Computed values

crystal	symmetry	system	functional	remark	result
cubic Pt (platinum)	Fm-3m	sheared along [001] on (110), cell otherwise free to relax	r2SCAN	a lower, probably false magnetic state was set aside; past the first instability in r2SCAN	stiffness of the softest long-wavelength acoustic mode at a shear strain of 7% -11.8 GPa; stiffness of the softest long-wavelength acoustic mode at a shear strain of 12.2% -22.1 GPa
tetragonal MoSi2 (moly disilicide)	I4/mmm	C11b-type, under equal biaxial tensile strains in (110), zero stress normal to the plane	r2SCAN	past the first instability in r2SCAN	lowest Christoffel eigenvalue ρv² over all propagation directions (10% biaxial strain) 80.9 GPa; lowest Christoffel eigenvalue ρv² over all propagation directions (12% biaxial strain) 45.5 GPa